First-principles data

Formula; Space group; Case; Method; Remark; γ_surf [J m⁻²]
Sn2CuPdLa; P21/m; (010) surface plane, 8.9 Å film; r²SCAN+SOC; doubtful: it includes the strain energy of another functional's geometry; 1.1
ordered Mg0.2Cd0.2Zn0.6Te; Imm2; (100) surface plane, 8.8 Å film; TM; doubtful: it includes the strain energy of another functional's geometry; 0.3
In3Mg4; P63/m; (0001) surface plane, 13.2 Å film; HISS; doubtful: it includes the strain energy of another functional's geometry; 0.4
NbTa10; C2/m; (001) surface plane, 7.1 Å film; r2SCAN; -; 2.9
Ti4Pd; I4/mmm; (001) surface, 8.5 Å film; PET-OMAD-S (machine-learned potential); -; 1.5
SrBaSbI; R3m; (11-20) surface plane, 9.8 Å film; HSE06; -; 0.5
ScYN2; I41/amd; (110) surface plane, 9.9 Å film; PBEsol; -; 2.3
Pd4Sc3Mg2; P-3m1; (10-10) surface plane, 7.9 Å film; PBEsol; -; 1.4
In3AlN2As2; Cm; (010) surface, 9.1 Å film; HSE06; doubtful: it includes the strain energy of another functional's geometry; 0.2
Zn2Au2La; I4/mmm; (100) surface plane, 8.2 Å film; PET-MAD-S 1.6 (machine-learned potential); -; 1.1
BaPtZn; P63/mmc; (11-20) surface, 4.4 Å film; PET-OMat-S (machine-learned potential); -; 0.5
BaZnSn2; Cmcm; (001) surface, 9.5 Å film; HSE06; doubtful: it includes the strain energy of another functional's geometry; 0.6
Au3TiMg2; P4/mmm; (101) surface plane, 6.0 Å film; r2SCAN; -; 1.3
Zn2Cu7; P-62m; (10-10) surface plane, 18.0 Å film; LDA; doubtful: it includes the strain energy of another functional's geometry; 1.7
TiAl2PbO6; C2/c; (001) surface plane, 5.5 Å film; r²SCAN+rVV10; -; 0.9
ZrPd2Si2; Cmc21; (010) surface, 5.6 Å film; PET-OMAD-S (machine-learned potential); -; 1.9